r2SCAN+rVV10 gives Fm-3m PtIn2(111) on F-43m BeS(111)B a smallest cross-interface atomic separation of 2.18 Å and an interface dipole potential of -0.627 eV.